According to DFT-r2SCAN, monoclinic Hf4PdCuP2 (Pm, no. 6) has a colour CIELAB (L*) of 71, a colour CIELAB (a*) of 3, a colour CIELAB (b*) of 2 and a colour CIELAB (C*) of 4.
At the DFT-r2SCAN level, monoclinic Y3IrCu3 (C2/m, no. 12) shows a colour CIELAB (L*) of 79, a colour CIELAB (a*) of 0.00, a colour CIELAB (b*) of 5 and a colour CIELAB (C*) of 5.
According to r2SCAN+rVV10, rhombohedral La3Y5Se8 (R-3m, no. 166) has a colour CIELAB (L*) of 73, a colour CIELAB (a*) of 1, a colour CIELAB (b*) of 37 and a colour CIELAB (C*) of 37.
According to DFT-r2SCAN, orthorhombic CuAu5Ga2 (Pbam, no. 55) has a colour CIELAB (L*) of 87, a colour CIELAB (a*) of 0.00, a colour CIELAB (b*) of 5 and a colour CIELAB (C*) of 5.